Ca2PbCl6 in P-31m, -0.75% biaxial strain in the (0001) plane; vdW-DF-cx; E(ε) − E(0) 0.468 meV/atom; average in-plane stress (tensile positive) -0.351 GPa
Sb2Se2Te in R-3m, #166, +2% axial strain in the [0001] direction; LDA; E(ε) − E(0) 1.294 meV/atom; applied uniaxial stress (σ > 0 for tension) 0.787 GPa